{"compound": "N_O defect near the interface of SiO2 with the polar faces of Al0.25Ga0.75N", "system": "Al0.25Ga0.75N(000-1)/a-SiO2, N face, interface 2, 5.5 Å into a-SiO2, site coordinated by 2 Si", "method": "DFT-r2SCAN", "remark": "one site in one model; the same calculation in HSE06 missed its lab check", "transition level above valence band of Al0.25Ga0.75N (+1/0) [eV]": 1.66}
{"compound": "Ga_Si defect near the interface of Si3N4 with the polar faces of Al0.25Ga0.75N", "system": "5.0 Å into the amorphous Si3N4 from interface 2, the N face, (000-1), of Al0.25Ga0.75N against Si3N4, at a site bonded to 4 N", "method": "DFT-HSE06", "remark": "one site in one model; this method missed its lab check", "transition level above valence band of Al0.25Ga0.75N (0/-1) [eV]": 2.33, "transition level below conduction band of Al0.25Ga0.75N (0/-1) [eV]": 1.39, "transition level above valence band of amorphous Si3N4 (0/-1) [eV]": 1.64, "transition level below conduction band of amorphous Si3N4 (0/-1) [eV]": 2.80}
{"compound": "interstitial O near the interface of Al2O3 on Al0.25Ga0.75N(0001)", "system": "0.5 Å into the Al0.25Ga0.75N from interface 1, the Ga face, (0001), of Al0.25Ga0.75N against Al2O3, bonded to 1 Al + 3 Ga at charge +2, bonded to 1 Al + 2 Ga at charge -2", "method": "HISS", "remark": "one site in one model; a metastable level in HSE06; includes a wider rearrangement of the stack; the defect moves or rebonds away from this site; its depth differs with its charge; the same calculation in HSE06 missed its lab check", "transition level above valence band of Al0.25Ga0.75N (-1/-2) [eV]": 3.67}